Calculations on HfWTi3C5 in R3m with r2SCAN yield a cell volume per atom of 11 Å3/atom.
With r2SCAN, we obtain for Ge<sub>4</sub>HfTi<sub>4</sub>Zr<sub>3</sub> in Amm2, No. 38 (-2.4% equibiaxial strain in (010)) an electronic DOS in a window of about ±0.4 eV centered on the Fermi energy of 0.880 states/eV per atom, a strain energy E<sub>s</sub> of 19.25 meV per atom and an average in-plane normal stress (+ tensile, − compressive) of -7.696 GPa.
Experiment gives NW2 (fcc, Fm-3m) a Young's modulus of 388 GPa (N-deficient film, residual compressive stress 1.78 GPa). With r2SCAN, we obtain for NW<sub>2</sub> in P-31m, No. 162 (cell parameters taken from Cr<sub>2</sub>N) an electronic DOS in a window of about ±0.2 eV centered on the Fermi energy of 0.376 states/eV per atom, a Hill shear modulus of 281.4 GPa, a VRH Young's modulus of 770.2 GPa, a second-order elastic constant C<sub>11</sub> of 1312 GPa, a second-order elastic constant C<sub>12</sub> of 680.0 GPa and a second-order elastic constant C<sub>13</sub> of 910.6 GPa.
With LDA, we obtain for Pd<sub>5</sub>SbTl in P4/mmm, No. 123 an electronic DOS in a window of about ±0.2 eV centered on the Fermi energy of 0.195 states/eV per atom.
Calculations on YPd4Cu2Si in R-3m with PET-OMAD-S (machine-learned potential) yield a compression modulus of 137 GPa.
With HSE06, we obtain for beta-Li<sub>3</sub>N (under +3% shear between [11-20] and [1-100]) a mean NN distance of 2.027 Å, a shortest center-to-vertex distance in the N coordination polyhedron of 2.004 Å and a longest N–X distance (X = first-shell neighbor) of 2.353 Å.
With RPA@r2SCAN, we obtain for Si<sub>2</sub>Y in Fm-3m, No. 225 an enthalpy of formation of 0.3 eV atom⁻¹.
With MACE-MPA-0+D3(BJ) (machine-learned potential), we obtain for Ba<sub>4</sub>Bi<sub>2</sub>O in I4mm, No. 107 a cell volume per atom of 37 Å3/atom.